Simulation summary

cadmium cyanamide in P6₃/mmc (wavelength: 589) was studied in HSE06 with independent particles, at long wavelengths, where its static refractive index (HSE06, independent-particle approximation) equals 1.99 and its HSE06 independent-particle birefringence in the long-wavelength limit equals 0.652.
lanthanum cobaltite in R-3c (wavelength: 193) was studied in HSE06 with independent particles, at long wavelengths, where its static refractive index (HSE06, independent-particle approximation) equals 2.35 and its HSE06 independent-particle birefringence in the long-wavelength limit equals 0.028.
Within HSE06 with independent particles, at long wavelengths, AgScO₂ in P6₃/mmc (wavelength: 193) is found to have a static refractive index (HSE06, independent-particle approximation) of 2.13 and a HSE06 independent-particle birefringence in the long-wavelength limit of 0.093.
MgHfS₃ in R-3 (wavelength: 248) was studied in HSE06 with independent particles, at long wavelengths, where its static refractive index (HSE06, independent-particle approximation) equals 2.53 and its HSE06 independent-particle birefringence in the long-wavelength limit equals 0.054.